Simulation summary

compound & space group & case & theory & remark & smallest-magnitude principal value of the ¹⁷⁷Hf hyperfine tensor [MHz] & ¹⁷⁷Hf principal hyperfine coupling constant (middle by magnitude) [MHz] & hafnium-177 hyperfine interaction tensor eigenvalue farthest from zero [MHz] \\
\hline
monoclinic HfO2 & P21/c & Mg on Hf's site next to Nb on Hf's site, charge -2, spin 1/2, about C1 symmetry, nucleus: Hf with 7 O at 2.05 to 2.25 Å, 3.39 Å from the atom with the most spin & DFT-HSE06 & hardly checked against measurements for such a metal; the isotropic part lacks core polarization & 4.36 & 5.11 & 6.32 \\